compound, symmetry, functional, result
cubic trisodium oxybromide (Na₃OBr), Pm-3m, AFQMC on cohesion (against r2SCAN), AFQMC correction to the cohesive energy 0.06 eV per atom
monoclinic tripotassium hydrogen diselenate (K₃HSe₂O₈), C2/c, "diffusion Monte Carlo on cohesion (with LDA's fixed nodes, against r2SCAN)", DMC correction to E_coh -0.01 eV per atom